Computed values

When the (100) surface of Cs2Tl3Cl5 in C2/m (13.3 Å film) is calculated with HISS (remark: doubtful: it includes the strain energy of another functional's geometry), the surface energy is 0.19 J/m2.
When the (100) surface of orthorhombic B1 Fe2 Ni1 in Pnma, No. 62 (7.9 Å film) is calculated with DFT-LDA, the electron work function is 4.23 eV.
When triclinic Pb7 Se2 Te5 in P-1, No. 2 is calculated with HSE06 hybrid DFT, the calculated largest gap near EF is 0.967 eV and the calculated highest occupied to lowest unoccupied eigenvalue gap is 0.967 eV.
We ran r2SCAN+rVV10 on bismuth replacing calcium (site 3 of 3) in wollastonite-type calcium metagermanate (1 in 6) (remark: doubtful: it includes the strain energy of another functional's geometry) and found that its substitution energy E_sub is 6.85 eV.
We ran GGA-PBEsol on mercury replacing cadmium in cubic Cd1 Ni4 Pr1 in F-43m, No. 216 (1 in 4) and found that its lattice parameter along the a axis is 6.959 Å, its mean dopant-site bond length (CN = 16) is 2.922 Å and its volumetric strain based on volume per atom is 0.176 %.
We ran r2SCAN+rVV10 on silicon replacing arsenic in hexagonal As2 Hf6 Mn1 in P-62m, No. 189 (1 in 6) (remark: doubtful: it includes the strain energy of another functional's geometry) and found that its substitution energy E_sub is 0.70 eV.
When neutral bismuth on the palladium site in cubic Bi1 O8 Pd6 in Fm-3m, No. 225 (30-atom cell) is calculated with r2SCAN meta-GGA, the mean outward NN displacement Δr around the defect is 0.004 Å and the maximum change in position of a host atom is 0.056 Å.
When ZrGe2N4 in R3m is calculated with DD-RSH-CAM, the calculated largest gap near EF is 2.015 eV and the calculated highest occupied to lowest unoccupied eigenvalue gap is 2.015 eV.
When the (010) surface of monoclinic Cu1 Rh5 in C2/m, No. 12 (5.6 Å film) is calculated with HISS, the calculated E_gap is 0.00 eV.
We ran HSE06 hybrid DFT on the (10-10) surface of trigonal Mo1 Ta5 in P-3m1, No. 164 (8.0 Å film) (remark: doubtful: it includes the strain energy of another functional's geometry) and found that its surface energy is 3.15 J/m2.
When the (10-11) surface of AlB2-type magnesium diboride (8.5 Å film) is calculated with HSEsol, the electron work function is 3.45 eV.
When a neutral In vacancy in Ca3PdIn3Ge2 in P31m (27-atom cell) is calculated with DFT-LDA, the average DOS within approximately ±0.4 eV of the Fermi level is 0.430 states/eV per atom.
We ran OFR2 on bismuth replacing tin in tetragonal Pd9 Pt1 Sn2 in P4/mmm, No. 123 (1 in 4) (remark: doubtful: it includes the strain energy of another functional's geometry) and found that its substitution energy E_sub is 1.09 eV.
When monoclinic Ba1 S4 Sn1 Sr1 in P21/m, No. 11 is calculated with MACE-MPA-0+D3(BJ) (machine-learned potential), the average volume per atom is 27.8 Å3/atom.
When a neutral gallium-site vacancy in tetragonal Br4 Cu1 Ga1 in I-4, No. 82 (30-atom cell, from the pure elements) is calculated with GGA-PBEsol, the defect formation energy is 4.27 eV.
We ran DFT-LDA on a sheet of Hf1 S8 Zr3 and found that its calculated largest gap near EF is 1.086 eV and its calculated highest occupied to lowest unoccupied eigenvalue gap is 1.086 eV.
When orthorhombic C1 P1 Ru2 Y1 in Cmcm, No. 63 is calculated with GGA-PBEsol, the average DOS within approximately ±0.4 eV of the Fermi level is 0.361 states/eV per atom.
When monoclinic Cu1 Ni1 in C2/m, No. 12 is calculated with PET-OMat-S (machine-learned potential), the average volume per atom is 11.2 Å3/atom.
We ran DFT-LDA on the (100) surface of tetragonal dilithium cyanamide in I4/mmm, No. 139 (5.5 Å film) and found that its valence band maximum below the vacuum level is 5.10 eV.
When the (100) surface of orthorhombic Ag1 Bi1 F2 S1 in Cmcm, No. 63 (7.6 Å film) is calculated with GGA-PBEsol, the conduction band minimum below the vacuum level is 3.54 eV.
When the (110) surface of orthorhombic Al2 Ga1 P3 in C2221, No. 20 (5.2 Å film) is calculated with r2SCAN meta-GGA, the valence band maximum below the vacuum level is 5.96 eV.
When selenium replacing tellurium (site 3 of 4) in hexagonal Mo3 Te8 V1 in P-6m2, No. 187 (1 in 24) is calculated with optPBE-vdW, the substitution energy E_sub is -0.53 eV.
We ran r2SCAN meta-GGA on a neutral barium-site vacancy in tetragonal Ba1 P2 Pd4 Sn1 in P4/mmm, No. 123 (32-atom cell, from the pure elements) and found that its defect formation energy is 3.76 eV.
When the (010) surface of monoclinic Cl1 H2 Lu1 O2 in P21/m, No. 11 (3.5 Å film) is calculated with HSE06 hybrid DFT, the calculated lowest direct band-gap energy E_dir is 5.973 eV.
When tetragonal Ge2 Ta1 Ti2 in P4/mbm, No. 127 is calculated with r2SCAN meta-GGA, the average volume per atom is 16.0 Å3/atom.
We ran r2SCAN meta-GGA on copper replacing zirconium (6-fold site) in hexagonal zirconium(II) oxide in P-62m, No. 189 (1 in 18) and found that its lattice parameter along the a axis is 5.296 Å, its cell parameter along the c axis is 3.165 Å, its mean dopant-site bond length (CN = 6) is 2.304 Å and its volumetric strain based on volume per atom is -0.450 %.
When the (110) surface of tetragonal C1 Ti1 V1 in I41md, No. 109 (8.5 Å film) is calculated with r2SCAN meta-GGA, the calculated E_gap is 0.00 eV.
We ran MACE-MPA-0 (machine-learned potential) on orthorhombic Nb1 Ta2 W13 in Amm2, No. 38 and found that its bulk modulus is 347 GPa.
When monoclinic Ga2 Hg1 Se2 in C2/m, No. 12 is calculated with GGA-PBEsol, the lattice parameter along the a axis is 6.467 Å, the lattice parameter b is 3.736 Å, the cell parameter along the c axis is 11.09 Å, the density ρ is 6.291 g cm⁻³, the mean NN distance is 2.700 Å and the mean nearest-neighbour (NN) distance of gallium for a coordination number of 4 is 2.450 Å.
When niobium replacing titanium in monoclinic Ni2 Te3 Ti1 in P21/m, No. 11 (1 in 4) is calculated with HSE06 hybrid DFT (remark: doubtful: it includes the strain energy of another functional's geometry), the substitution energy E_sub is 0.41 eV.
We ran GGA-PBEsol on a (11-20) film of Ge2 Pt2 Zn1 (about 9 Å thick (on the ordered crystal's own axes), with Ni for the outermost Pt) and found that its mean NN distance is 2.436 Å, its thickness between the outermost atoms is 6.405 Å and its distance from a substituent to the closest unsubstituted atom of the slab is 2.355 Å.
We ran r2SCAN+D3(BJ)-ATM on a neutral In vacancy in InAl4P4As in R3m (40-atom cell) (remark: doubtful: the moment doesn't fit the electron count, so bands are partly filled on this k-mesh) and found that its cell spin magnetic moment is 1.144 μ_B and its maximum local spin moment is 0.441 μ_B.